## reaction in water in which HF, acting with acetic acid, cleaves the Si–O bond of a Si(OSiH<sub>3</sub>)<sub>3</sub>-OH cluster used to model SiO<sub>2</sub>, associative route in 1 M pre-associated etchant with 3 extra explicit solvent waters
r2SCAN-D4/SMD//B3LYP-D4 results
remark: this method missed its lab check
Gibbs free energy barrier at 25 °C (largest rise from the reactants or any preceding minimum): 45.1 kJ mol⁻¹
log10(k<sub>Eyring</sub>/s⁻¹) per bond at 25 °C with 1 mol/L pre-associated etchant: 4.9